DFT results

According to HSE06 ΔSCF on r2SCAN+rVV10 geometries, a Cl atom (in Cl3Hf; bonded to Hf; one of 3 alike) of the adsorbed product of the step Si-H* + HfCl4 → Si-HfCl3* + HCl on Si(110) surface with each outermost Si atom capped by one H atom (adsorbed at an areal density of 0.80/nm²) (remark: not checked against measurements; the product may have lower forms) has a Cl 2p3/2 core-level shift (CLS) from the line of Cl bound to Hf in gas-phase HfCl4 of -1.73 eV.